Computed values

K4BeAs2 (R-3m), at 300 K | r2SCAN+rVV10 | 100 × F_cubic/F_harmonic at classical thermal displacements: 24 | percent of heat-carrying phonon scattering due to four-phonon processes: 13 | percentage of κ_lat carried by phonon coherences: 9
Sr2CuZnO2Se2 (#156), at T = 300 K | DFT (r2SCAN) | 100 × F_cubic/F_harmonic at classical thermal displacements: 24 | percent of heat-carrying phonon scattering due to four-phonon processes: 12 | percentage of κ_lat carried by phonon coherences: 2
CaIn2P2 (#194), at T = 300 K | DFT (r2SCAN) | 100 × F_cubic/F_harmonic at classical thermal displacements: 19 | percent of heat-carrying phonon scattering due to four-phonon processes: 5 | percentage of κ_lat carried by phonon coherences: 2
MgCdTe2 (#38), at T = 300 K | r2SCAN+rVV10 | 100 × F_cubic/F_harmonic at classical thermal displacements: 23 | percent of heat-carrying phonon scattering due to four-phonon processes: 20 | percentage of κ_lat carried by phonon coherences: 2
Sr2(CN2)Cl2 (C2/m), at 300 K | DFT (r2SCAN) | 100 × F_cubic/F_harmonic at classical thermal displacements: 17 | percent of heat-carrying phonon scattering due to four-phonon processes: 12 | percentage of κ_lat carried by phonon coherences: 3
Ca4Se3S (#13), at T = 300 K | r2SCAN+rVV10 | 100 × F_cubic/F_harmonic at classical thermal displacements: 17 | percent of heat-carrying phonon scattering due to four-phonon processes: 7
ScI3 (#148), at T = 300 K | r2SCAN+rVV10 | 100 × F_cubic/F_harmonic at classical thermal displacements: 20 | percent of heat-carrying phonon scattering due to four-phonon processes: 12 | percentage of κ_lat carried by phonon coherences: 6
SrLa2Se4 (Fd-3m), at 600 K | r2SCAN+rVV10 | 100 × F_cubic/F_harmonic at classical thermal displacements: 30 | percent of heat-carrying phonon scattering due to four-phonon processes: 20 | percentage of κ_lat carried by phonon coherences: 21